Simulation summary

We ran RPA+rSE@PBEsol//r2SCAN+rVV10 on H₂O on amorphous SiO₂ with 4.1 OH/nm² (molecular adsorption, coverage 0.69 nm⁻²) (remark: the same calculation in CCSD(T)-corrected RPA+rSE missed its lab check; one small patch, and a learned potential made the glass; the surface is metastable, as it has a lower form) and found that its adsorption energy (negative if bound) is -0.74 eV.